When the RhPd(112̄0) surface [P3m1] (6.8 Å thick film) is calculated with rev-vdW-DF2 (remark: doubtful), the density of states within about 0.2 eV of the Fermi level is 1.859 states/eV per atom.

When a (10-10) film of CaPtAl (about 12 Å thick (on the ordered crystal's own axes), with Sr for the outermost Ca) is calculated with GGA-PBEsol (remark: doubtful), the density of states within about 0.2 eV of the Fermi level is 0.536 states/eV per atom.

When the BaSr₂Zn₄(100) surface [Immm] (11.0 Å thick film) is calculated with HSE, the density of states within about 0.2 eV of the Fermi level is 0.798 states/eV per atom.

When a nanosheet of HfTe₂ [R3̄m] (thickness of 2 layers) is calculated with r2SCAN+D3(BJ), the density of states within about 0.2 eV of the Fermi level is 0.176 states/eV per atom.